DFT results

Hf₂PdSi₄Zr (Pm) | DFT-PBEsol | mass density: 8.379 g/cm^3 | mean distance to the closest neighbouring atom: 2.528 Å | length of lattice vector a: 5.130 Å | lattice parameter b: 3.729 Å | lattice parameter c: 6.911 Å | angle β between the conventional lattice vectors a and c: 90.99 deg
Al₂GeI₂Pb, two-dimensional structure, bilayer, 0° twist, I atop I | PBE+D3(BJ) | length of lattice vector a: 3.994 Å | mean distance to the closest neighbouring atom: 2.828 Å | thickness d from the bottommost to the topmost atom: 21.32 Å | centre-to-centre interlayer spacing: 12.66 Å
ordered Mo₀.₅W₀.₅Ru₂Co (P6̄m2), (2,2) superlattice | DFT-PBE | mass density: 12.11 g/cm^3 | mean distance to the closest neighbouring atom: 2.611 Å | length of lattice vector a: 2.731 Å | lattice parameter c: 34.06 Å | average bond length from Mo to its 12 closest atoms: 2.725 Å | average bond length from W to its 12 closest atoms: 2.732 Å
ordered HfW₀.₅Mo₀.₅Si₂ (Pmm2) | DFT-PBEsol | atomic volume: 15.8 A^3/atom
Ga2SeS, sheet | PBE+D3+SOC (remark: doubtful) | IP: 5.87 eV
ordered PbSnTe₀.₅S₀.₅Se (P4/mmm), (2,2) superlattice | PET-OMat-S (machine-learned potential) | atomic volume: 29.6 A^3/atom
Cu₃Ir₄Ni (P2) | MACE-MPA-0 (machine-learned potential) | Voigt–Reuss–Hill shear modulus: 90.92 GPa | VRH Young's modulus: 242.2 GPa | highest zone-center phonon frequency of the computed cell: 214.2 cm^-1 | polycrystalline Poisson's ratio ν (Hill average): 0.332 | longitudinal sound velocity vl (polycrystalline): 4.760 km/s | transverse wave speed cT in a polycrystalline solid: 2.386 km/s
rock-salt ClNa (Fm3̄m) | DFT-r2SCAN | formation energy per atom: -2.09 eV/atom; vs lab value: formation enthalpy = -411.15 kJ/mol, or -2.1307 eV/atom (halite, 298 K)
GaAlAsP (Pc), 2 + 2 superlattice | DFT-PBE | CBM effective mass: 0.12 m_0
MoNbS₄ (Cm) | rVV10 | formation energy per atom: -1.06 eV/atom
HfSe₂, two-dimensional structure, bilayer, parallel stacking, Se above subsurface Se | PBE+D3(BJ) | length of lattice vector a: 3.726 Å | mean distance to the closest neighbouring atom: 2.672 Å | thickness d from the bottommost to the topmost atom: 9.281 Å | centre-to-centre interlayer spacing: 6.106 Å
Al2GaP3 (P3m1) | MACE-MPA-0 (machine-learned potential) | atomic volume: 20.8 A^3/atom
MoNbSi₄TiV (Pmm2), (2,2) superlattice | DFT-PBEsol | formation energy per atom: -0.40 eV/atom
TaW2 (Fmmm) | DFT-r2SCAN | mean density of states in a window of roughly ±0.4 eV centred on EF: 0.471 states/eV per atom
ordered ZnSe₀.₅Te₀.₅ (P3m1) | DFT-PBEsol | CBM effective mass: 0.09 m_0
CuAl2S4, sheet | PBE+D3 | mean density of states in a window of roughly ±0.2 eV centred on EF: 0.355 states/eV per atom